Calculated properties

Calculations on KCdSb in P4/nmm with DFT (PBEsol) yield a lowest optical phonon at the zone centre (negative if imaginary) of 35.79 cm⁻¹.
With DFT (PBEsol), we obtain for hexagonal cadmium(II) sulfide a lowest optical phonon at the zone centre (negative if imaginary) of 41.96 cm⁻¹.
With PET-OMAD-S+D3(BJ) (machine-learned potential), we obtain for YSc2N3 in P-3m1 (-1.6% uniaxial strain along [1-100]) a lowest optical phonon at the zone centre (negative if imaginary) of 158.3 cm⁻¹.
Calculations on InGaPAs in R3m (+1.5% biaxial strain in the (0001) plane) with PET-MAD-S 1.6 (machine-learned potential) yield a lowest optical phonon at the zone centre (negative if imaginary) of 60.71 cm⁻¹.
Calculations on tetragonal CdZn₂O₃ in I4̄m2 ((001) plane strained biaxially by -0.75%) with PET-MAD-S 1.6+D3(BJ) (machine-learned potential) yield a lowest optical phonon at the zone centre (negative if imaginary) of 76.22 cm⁻¹.
With DFT (PBEsol), we obtain for tetragonal PtAu in P4/mmm a lowest optical phonon at the zone centre (negative if imaginary) of 106.0 cm⁻¹.
Calculations on monoclinic In₂BiSbS₄ in C2/m with DFT (PBEsol) yield a lowest optical phonon at the zone centre (negative if imaginary) of 56.50 cm⁻¹.
With DFT (PBEsol), we obtain for orthorhombic Ba₂CaTi₃O₉ in Cmmm a lowest optical phonon at the zone centre (negative if imaginary) of -155.5 cm⁻¹.
With GFN1-xTB (tight binding), we obtain for hexagonal Ge₃C in P6̄m2 a lowest optical phonon at the zone centre (negative if imaginary) of 43.36 cm⁻¹.
With PET-OMAD-S+D3(BJ) (machine-learned potential), we obtain for tetragonal In₃Ga₂AlAs₆ in P4̄m2 a lowest optical phonon at the zone centre (negative if imaginary) of 39.17 cm⁻¹.
Calculations on SnSiO4 in Cmmm (+1.6% biaxial strain in the (001) plane) with PET-OMAD-S (machine-learned potential) yield a lowest optical phonon at the zone centre (negative if imaginary) of 154.3 cm⁻¹.
With SevenNet-l3i5+D3(BJ) (machine-learned potential), we obtain for trigonal GeSSe in P3m1 ((0001) plane strained biaxially by -2.4%) a lowest optical phonon at the zone centre (negative if imaginary) of 136.0 cm⁻¹.
With SevenNet-l3i5 (machine-learned potential), we obtain for Li2PbO2 in C2/c (remark: doubtful: it relaxed to a cell whose proportions differ from the given one's by over 8%) a lowest optical phonon at the zone centre (negative if imaginary) of -135.7 cm⁻¹.
With PET-MAD-S 1.6 (machine-learned potential), we obtain for trigonal Al₆N₅Sb in P3m1 a lowest optical phonon at the zone centre (negative if imaginary) of 38.26 cm⁻¹.
Calculations on orthorhombic TaW in Cmmm ((100) plane strained biaxially by -2.4%) with DFT (PBEsol) yield a lowest optical phonon at the zone centre (negative if imaginary) of 147.2 cm⁻¹.
With PET-OMat-S (machine-learned potential), we obtain for tetragonal BiCuSeO in P4/nmm ((110) plane strained biaxially by -3%) a lowest optical phonon at the zone centre (negative if imaginary) of 34.08 cm⁻¹.